Within scalar-relativistic ωB97M-V, the N–Na pair (neutral atoms, isolated) (lowest state identified, atoms colliding head-on, vs. initial relative kinetic energy) (remark: not checked against measurements) is found to have a classical turning point at 1000 eV of 0.2771 Å and a classical turning point at 3000 eV of 0.1524 Å.

Within HSE06 on r2SCAN+rVV10 geometries, cation-codoped polar orthorhombic HfO<sub>2</sub> containing Al (6.25% of cation sites) and Ta (6.25% of cation sites) (no applied stress, one SQS realization with cell contents Hf<sub>28</sub>Al<sub>2</sub>Ta<sub>2</sub>O<sub>64</sub>) (remark: not checked against measurements) is found to have a calculated VBM–CBM gap (counting any defect levels) of 5.44 eV.

Within LDA, P42/nmc tetragonal HfO<sub>2</sub> containing 6.25% silicon on the metal sites (0% biaxial strain relative to the polar phase's (001) plane, lowest-energy orientation for this phase, one Hf<sub>30</sub>Si<sub>2</sub>O<sub>64</sub> SQS cell) (remark: not checked against measurements; the tetragonal cell is distorted, and is tetragonal only on average) is found to have a shortest pseudocubic lattice parameter of 4.948 Å, an intermediate pseudocubic lattice constant of 4.993 Å and a length of the longest pseudocubic cell edge of 5.207 Å.

Within RPBE, W self-diffusion along the Σ3 (111)[1-10] symmetric tilt grain boundary in bcc W (remark: the same calculation in r2SCAN missed its lab check) is found to have an E<sub>f</sub>(V_W) of 1.58 eV and an energy of formation of a W self-interstitial of 1.10 eV.

the N interstitial at the (131) twin boundary of C54-type TiSi<sub>2</sub> (boundary solute density of one atom per 0.73 nm², a, b and c assigned from shortest to longest axis) was studied in PBEsol (remark: not checked against measurements), where its Rice-Wang change in work of separation per solute atom, solute left in its as-cleaved position (negative if embrittling) equals -0.72 eV.

Cu on Al's site paired with one Al vacancy in Cu2Al3 in P-3m1 was studied in PBEsol (remark: the same calculation in r2SCAN missed its lab check on diffusion in compounds; its lowest form is Cu vacancy plus 2 × Cu on Al's site; a lower path may exist), where its migration barrier in the basal plane equals 1.24 eV, its Q⊥c (formation plus migration), stoichiometric crystal at 300 °C equals 1.48 eV, its migration energy in the basal plane, referenced to the lowest-energy metastable state on the migration path equals 0.61 eV, its E<sub>TS</sub> for migration within the ab plane, with the unreconstructed defect as the energy zero equals 0.73 eV, its E<sub>m</sub> along c equals 1.24 eV and its activation energy for diffusion along c (formation + migration), stoichiometric crystal at 300 °C equals 1.48 eV.

Pca2₁ ZrO<sub>2</sub> with 3.12% Ca on cation sites, compensated by vacancies on 1.56% of O sites (-1% biaxial strain relative to the polar phase's (001) plane, lowest-energy orientation for this phase, one Zr<sub>31</sub>CaO<sub>63</sub> SQS cell) was studied in PBEsol (remark: not checked against measurements), where its shortest pseudocubic lattice parameter equals 5.004 Å, its intermediate pseudocubic lattice constant equals 5.125 Å and its length of the longest pseudocubic cell edge equals 5.206 Å.

Within RPBE//r2SCAN+rVV10, the reaction 1/2 F2(g) → F(surface) on TiN(100) slab, initially bare, with F surface coverage of 5.6 atoms per square nanometre (surface area of 0.71 nm² per cell) (remark: not checked against measurements) is found to have a mean energy change of the reaction on going from zero to this coverage of -4.00 eV and an avg. reaction energy, initial coverage 2.8 nm⁻², final coverage as stated of -3.92 eV.

Within HSE06 ΔSCF on r2SCAN+rVV10 geometries, a Cl atom (in ClZr; bonded to Zr) of the adsorbed product of the step O-H* + (O)2ZrCl2* → (O)3ZrCl* + HCl (earlier: ZrCl4 binds at O-H and loses Cl as HCl, then the grafted group loses Cl as HCl to another O-H) on amorphous SiO<sub>2</sub> with a surface OH density of 4.1 nm⁻² (adsorbed at an areal density of 0.69/nm²) (remark: not checked against measurements; one small patch, and a learned potential made the glass; the surface is metastable, as it has a lower form; the product may have lower forms) is found to have a Cl 2p3/2 BE shift (reference: Cl attached to Zr in ZrCl<sub>4</sub> vapor) of -0.92 eV.

Within harmonic transition-state theory on optB88-vdW//rev-vdW-DF2, the reaction Ti(CH3CH(CH3)O)4* + H* → Ti(CH3CH(CH3)O)3* + CH3CH(CH3)OH* on Al-terminated Al3Ti(110) (remark: the same calculation in rev-vdW-DF2 missed its lab check on barriers; the saddle is only one stage's, and another may be higher; DFT didn't follow the whole path) is found to have a log10 of the forward rate constant in s⁻¹ at 200 °C, per site at unit coverages of -6.9, a log10 of the forward rate constant in s⁻¹ at 300 °C, per site at unit coverages of -3.2, a log10 of the forward rate constant in s⁻¹ at 400 °C, per site at unit coverages of -0.7 and a log10(k<sub>rev</sub>/s⁻¹) at 300 °C, per site at unit coverages of 4.7.

the (10-10) surface of wurtzite ZnO with 1.5 HCl per nm² adsorbed on the bare surface (surface area of 1.34 nm² per cell) was studied in HSE06//r2SCAN+rVV10, where its ΔE<sub>vac</sub> vs. the unmodified surface (referenced to the potential deep in the slab) equals 0.89 eV.

V_Si near the SiO<sub>2</sub>/Si<sub>0.75</sub>Ge<sub>0.25</sub>(001) interface (Si<sub>0.75</sub>Ge<sub>0.25</sub> pseudomorphic to Si) (3.3 Å into Si<sub>0.75</sub>Ge<sub>0.25</sub> from interface 2, local environment 1 Ge + 3 Si) was studied in HSE06 (remark: one site in one model), where its net spin moment of the cell at charge +1 equals 1 μ_B, its shortest Si-Si distance across the vacancy in charge state +1 equals 2.63 Å and its largest atomic Hirshfeld spin population, on Si, charge state +1 equals 0.47 μ_B.